ZrTiN2 in P-6m2, Hf substituting for Ti, 25% Hf
functional: DFT (PBEsol)
electronic density of states near the Fermi level (within about 0.4 eV): 0.296 states/eV per atom

tetragonal Ga$_{5}$Pd in I4/mcm, substitutional Pb impurity at the Ga site (2-fold site), 1 of 20 replaced
functional: DFT (PBEsol)
electronic density of states near the Fermi level (within about 0.4 eV): 0.262 states/eV per atom

cubic NiAsSe in P2$_{1}$3
functional: r2SCAN meta-GGA
electronic density of states near the Fermi level (within about 0.4 eV): 0.486 states/eV per atom

NbWS3Se, neutral Nb vacancy in a sheet, 36-atom cell
functional: DFT (PBE)
remark: doubtful
electronic density of states near the Fermi level (within about 0.4 eV): 0.496 states/eV per atom

orthorhombic RhRu$_{5}$ in Pmm2
functional: r2SCAN meta-GGA
electronic density of states near the Fermi level (within about 0.4 eV): 0.870 states/eV per atom

cubic VC, substitutional N impurity at the C site, 1 of 16 replaced
functional: r2SCAN meta-GGA
electronic density of states near the Fermi level (within about 0.4 eV): 0.527 states/eV per atom

rhombohedral Ge$_{3}$C in R3m, neutral C vacancy, 28-atom supercell
functional: GFN1-xTB (tight binding)
electronic density of states near the Fermi level (within about 0.4 eV): 0.244 states/eV per atom

trigonal MoNbS$_{4}$ in P$\bar{3}$m1, neutral S-on-Mo antisite defect, 36-atom supercell
functional: r2SCAN meta-GGA
remark: doubtful
electronic density of states near the Fermi level (within about 0.4 eV): 0.440 states/eV per atom

tetragonal BiY$_{2}$O$_{2}$ in I4/mmm, substitutional S impurity at the O site, doped with 25% sulfur
functional: DFT (PBE)
electronic density of states near the Fermi level (within about 0.4 eV): 0.172 states/eV per atom

Ta3CN2 in Cm
functional: DFT-LDA
electronic density of states near the Fermi level (within about 0.4 eV): 0.224 states/eV per atom

monoclinic PdRuLa$_{7}$Te$_{2}$ in Cm, neutral La vacancy (site 7 of 7), 33-atom supercell
functional: DFT (PBE)
remark: doubtful: the average over energy may be far from the value at the Fermi level itself, and can even change the other way
electronic density of states near the Fermi level (within about 0.4 eV): 0.946 states/eV per atom

monoclinic PtTiSe$_{2}$Te$_{2}$ in Pm, substitutional Bi impurity at the Te site (next to 1 Pt and 2 Ti), 1 of 8 replaced
functional: r2SCAN+rVV10
electronic density of states near the Fermi level (within about 0.4 eV): 0.276 states/eV per atom

orthorhombic AuCoSi$_{2}$ in Pmn2$_{1}$
functional: TPSS
remark: doubtful: the average over energy may be far from the value at the Fermi level itself, and can even change the other way
electronic density of states near the Fermi level (within about 0.4 eV): 0.355 states/eV per atom

monoclinic VTiSi$_{4}$ in P2$_{1}$/m, substitutional Cr impurity at the vanadium site, 1 of 4 replaced
functional: DFT (PBEsol)
electronic density of states near the Fermi level (within about 0.4 eV): 0.456 states/eV per atom

orthorhombic VNbTaN$_{3}$ in Amm2, neutral vanadium-on-Ta antisite defect, 30-atom supercell
functional: DFT (PBE)
electronic density of states near the Fermi level (within about 0.4 eV): 0.169 states/eV per atom

orthorhombic LiB$_{2}$C$_{4}$ in Amm2, neutral C vacancy (site 1 of 3), 28-atom supercell
functional: DFT (PBEsol)
electronic density of states near the Fermi level (within about 0.4 eV): 0.092 states/eV per atom